Computed values

RPBE//r2SCAN+rVV10 predicts that an inhibitor layer of pyrrole (bound by pyrrole → C4H4N* + ½ H2) on bare Cu(111) surface (surface cell area 1.48 nm²) (remark: r2SCAN+rVV10 missed its lab check on layers' densities and losses) has a reaction energy per added molecule (from 0 to 0.7 per nm²) of 1.03 eV, a reaction energy per added molecule (from 0.7 to 1.3 per nm²) of 1.10 eV, a reaction energy per added molecule (from 1.3 to 2 per nm²) of 1.19 eV, a reaction energy per added molecule (from 2 to 2.7 per nm²) of 1.16 eV and a reaction energy per added molecule (from 2.7 to 3.4 per nm²) of 0.89 eV.